Within r2SCAN, a Ga atom (bonded to 4 O; 2.80 Å from the defect) at interstitial H (charge +1; as a hydroxyl; nearest metals Ga at 2.4 Å, In at 2.6 Å, Ga at 2.8 Å, Ga at 2.9 Å and Zn at 3.0 Å) in InGaZnO₄ (amorphous) (remark: not checked against measurements; a learned potential made the glass; includes a lasting rearrangement of the glass; without the cell's charged background, about 0.2 eV higher per unit of positive charge; with the core hole its sign may differ) is found to have an initial-state Ga 1s core-level binding energy shift relative to the Ga average in the defect-free film of -0.22 eV and a Ga 1s BE shift (initial state only, same atom, defective minus pristine) of 0.09 eV.